First-principles data

* MgSn2O5 (Cmcm), -1% uniaxial strain along [010]: DFT-PBE effective mass of electrons 0.27 m_0
* BAlN2 (P3m1): GW (G0W0 from PBEsol) theoretical electronic band gap 5.6 eV
* Mg4S2SeTe (P3m1), -1.5% biaxial strain in the (0001) plane: DFT-PBE relative change in the (0001) interplanar spacing 1.132 %
* Sc2AgGeN4 (P-6m2): DFT-PBEsol mean atomic volume 13 A^3/atom